Calculated properties

Within DFT-HSE06, the complex formed by a Be dopant on a B site and B on the N site (Be(B)–B(N)) in h-boron nitride (at the measured lattice, charge 0, spin 1/2, about Cs symmetry, nucleus: B with 2 N at 1.41 to 1.47 Å and 1 B at 1.59 Å, 1.59 Å from the atom with the most spin, mean of 2 alike) (remark: in a test radical the isotropic part was over 25% off the all-electron value) is found to have a smallest-magnitude principal value of the ¹¹B hyperfine tensor of -15.8 MHz, an intermediate-magnitude principal value of the ¹¹B hyperfine tensor of -24.9 MHz, a ¹¹B hyperfine tensor eigenvalue of largest magnitude of -27.0 MHz and a core-polarization contribution to the ¹¹B isotropic hyperfine coupling constant of -1.93 MHz.